Computed values

Measurements on BaTiO3 (P4mm) at ambient pressure find an electronic permittivity of 5.76 (approximate, square of visible refractive index 2.4). Measurements on BaTiO3 (perovskite, P4mm) at ambient pressure find a refractive index of 2.4.
Task: estimate the DFT (PBE) result for tetragonal BTO (space group P4mm, no. 99) (under 8 GPa pressure).
Answer: lowest zone-center optical phonon frequency (negative if imaginary) -103.5 cm^-1, average electronic part of the relative permittivity 6.273 and static refractive index n(0) averaged over directions 2.505